Simulation summary

low-density non-crystalline InGaZnO$_4$ (mass density 5.53 g/cm³), O atom (neighbours Zn at 1.91 Å (which has 4 O), Zn at 2.04 Å (5 O), Zn at 2.06 Å (4 O), In at 2.14 Å (6 O)), non-defective cell, melt-quench realization 1, spectrum broadened by 1 eV, photon energies calibrated using the experimental ZnO peak / r2SCAN with half a core hole (remark: such values missed their lab check; a learned potential made the glass) / onset energy of the oxygen K-edge NEXAFS spectrum at the 0.25 Mb level: 531.94 eV / intensity-weighted mean energy of the O K-edge absorption (528–548 eV): 538.65 eV / position of the 1st of 4 absorption peaks at the O K edge: 534.5 eV / energy of the 2nd of 4 maxima in the oxygen K-edge X-ray absorption spectrum: 539.0 eV / O K-edge absorption peak energy (3rd of 4 peaks): 543.0 eV / energy position of peak 4 of 4 in the O K-edge X-ray absorption near-edge structure: 545.6 eV